Computed values

DFT (PBEsol) gives silver at the Σ5 (210)[001] symmetric tilt grain boundary in bcc molybdenum (one solute atom per 0.89 nm²) (remark: only its sign in r2SCAN was checked against measurements) a Rice-Wang change in cleavage work per impurity atom (negative when embrittling), impurity at its minimum-energy site on either cleaved surface of -1.54 eV.

DFT (PBEsol) predicts that Ti at the Σ13 (431)[-111] symmetric tilt grain boundary in fcc Cu (one solute atom per 0.98 nm²) (remark: only its sign in r2SCAN was checked against measurements) has a Δ(2γ_int) per solute atom in the Rice-Wang model, solute in the as-cleaved position (negative = embrittling) of 0.79 eV.

r2SCAN meta-GGA gives O solute at the (112̄1)[11̄00] symmetrical tilt grain boundary in hcp Ru (one solute atom per 0.84 nm²) (remark: only its sign was checked against measurements; the host has moments that may be an artifact) a Rice-Wang change in cleavage work per impurity atom (negative when embrittling), impurity at its minimum-energy site on either cleaved surface of -3.68 eV and a change in work of separation per unit area (solute at its most stable site on either fracture surface) of -0.70 J/m².